AsPTa2 [Imm2] by PBE -> volume 16.8 Å³ per atom
elpasolite Cl6Cs2NaSb by PET-MAD-S 1.6 (machine-learned potential) -> volume 31.3 Å³ per atom
Au4GeP4Pb [Amm2] by PET-OMat-S (machine-learned potential) -> volume 20.9 Å³ per atom
Ca2F6Sr [I4/mmm], +1% biaxial strain in the (001) plane by PET-MAD-S 1.6 (machine-learned potential) -> volume 14.6 Å³ per atom